| formula | symmetry | functional | result |
|---|---|---|---|
| SrY3Mg4 | P4/mmm, tetragonal | r²SCAN | volume per atom 29.7 Å^3/atom |
| NiRu | Pm-3m | LDA | average DOS within approximately ±0.2 eV of the Fermi level 1.124 states/eV per atom; average vF 4.231 10⁵ m/s |
| Pd2PtC2 | C2 | PET-OMat-S (machine-learned potential) | lowest zone-center optical phonon frequency (negative if imaginary) 59.60 1/cm |
| Co4AgCu | Amm2, orthorhombic | BLYP | net magnetization 1.09 μB/atom |